First-principles data

tetragonal Sc3Au2Hg in No. 123 was studied in hybrid DFT (HSE06), where its average volume per atom equals 20.2 A^3/atom.